r2SCAN+rVV10 predicts that C10H10CuN2O4 in P-1 has a maximum local spin magnetic moment μ_spin within a sphere of 0.66 μ_B.

r2SCAN+rVV10 gives Cs2ReI5Br in I4mm a maximum local spin magnetic moment μ_spin within a sphere of 1.97 μ_B.

DFT (r2SCAN) gives BaCuTe2O7 in Ama2 a maximum local spin magnetic moment μ_spin within a sphere of 0.67 μ_B and a total energy of the lowest non-AM ordering minus that of the lowest AM ordering of -19 meV per magnetic atom.

DFT (r2SCAN) gives NaPdZr2F11 in C2/m a maximum local spin magnetic moment μ_spin within a sphere of 1.47 μ_B.

r2SCAN+U gives CaCrSi2O6 in C2/c a maximum local spin magnetic moment μ_spin within a sphere of 3.15 μ_B.

DFT (r2SCAN) predicts that Ni6Cu5Ga in Immm has a maximum local spin magnetic moment μ_spin within a sphere of 0.15 μ_B.

r2SCAN+U predicts that quadruple perovskite YCu3Fe4O12 in Im-3 has a maximum local spin magnetic moment μ_spin within a sphere of 3.90 μ_B and a total energy of the lowest non-AM ordering minus that of the lowest AM ordering of -58 meV per magnetic atom.

DFT (r2SCAN) gives Rb2PdRh2S4 in Fmmm a maximum local spin magnetic moment μ_spin within a sphere of 0.67 μ_B and a total energy of the lowest non-AM ordering minus that of the lowest AM ordering of -77 meV per magnetic atom.

r2SCAN+rVV10 predicts that Ag2ReCl6 in R-3 has a maximum local spin magnetic moment μ_spin within a sphere of 1.77 μ_B.

DFT (r2SCAN) gives Mn2IrSi in I-4m2 a maximum local spin magnetic moment μ_spin within a sphere of 3.48 μ_B.

DFT (r2SCAN) predicts that Gd2Ru3Ge5 in Ibam has a maximum local spin magnetic moment μ_spin within a sphere of 7.06 μ_B and a total energy of the lowest non-AM ordering minus that of the lowest AM ordering of -1.6 meV per magnetic atom.

DFT (r2SCAN) gives Th4Cm3O14 in C2/m a maximum local spin magnetic moment μ_spin within a sphere of 5.87 μ_B.

DFT (r2SCAN) predicts that UFeAs2 in P4/nmm has a maximum local spin magnetic moment μ_spin within a sphere of 2.94 μ_B.

r2SCAN+U predicts that YCr(PO4)2 in P-3m1 has a maximum local spin magnetic moment μ_spin within a sphere of 2.41 μ_B.

DFT (r2SCAN) predicts that Ti2PdAu6 in C2/m has a maximum local spin magnetic moment μ_spin within a sphere of 0.68 μ_B.

DFT (r2SCAN) gives BaCoRhAs2 in I-4m2 a maximum local spin magnetic moment μ_spin within a sphere of 1.46 μ_B.

DFT (r2SCAN) gives BiAmV2O8 in I-4m2 a maximum local spin magnetic moment μ_spin within a sphere of 5.43 μ_B.

DFT (r2SCAN) gives NaCuNpSe3 in Cmcm a maximum local spin magnetic moment μ_spin within a sphere of 3.11 μ_B and a total energy of the lowest non-AM ordering minus that of the lowest AM ordering of -0.2 meV per magnetic atom.

DFT (r2SCAN) predicts that AgTeO4 in P-1 has a maximum local spin magnetic moment μ_spin within a sphere of 0.26 μ_B.

r2SCAN+rVV10 gives NpGeBr6 in C2/m a maximum local spin magnetic moment μ_spin within a sphere of 2.99 μ_B.

r2SCAN+U predicts that elpasolite Rb2NaFeF6 has a maximum local spin magnetic moment μ_spin within a sphere of 4.09 μ_B.

r2SCAN+U gives Ba2CrF6 in P2_1/c a maximum local spin magnetic moment μ_spin within a sphere of 3.06 μ_B and a total energy of the lowest non-AM ordering minus that of the lowest AM ordering of -0.3 meV per magnetic atom.

r2SCAN+U gives MgMnO2 in R-3m a maximum local spin magnetic moment μ_spin within a sphere of 4.24 μ_B.

DFT (r2SCAN) predicts that GdYS3 in Pnma has a maximum local spin magnetic moment μ_spin within a sphere of 6.97 μ_B and a total energy of the lowest non-AM ordering minus that of the lowest AM ordering of -0.1 meV per magnetic atom.